Calculations on 2H-SiC (P63mc) with r2SCAN meta-GGA yield a CBM effective mass of 0.35 mₑ. When SiC (α, P63mc) is measured, the electron mass is 0.6 m_e (averaged effective mass).